First-principles data

amorphous InGaZnO4 generated with a cooling rate of 3 K/ps, In atom (neighbours O at 2.05, 2.09, 2.12, 2.18 and 2.19 Å; nearest metal In at 3.08 Å; 2.38 Å from the defect) at an O vacancy (charge +2; the missing O was bonded to 2 In, 1 Ga and 1 Zn; nearest metals In at 2.4 Å, In at 2.5 Å, Zn at 2.5 Å, Ga at 2.9 Å and Ga at 3.4 Å) by LAK on r2SCAN geometries (remark: such values missed their lab check, which had only other elements; a learned potential made the glass) => quadrupole coupling C_Q of ¹¹⁵In 351 MHz, field-gradient asymmetry η 0.69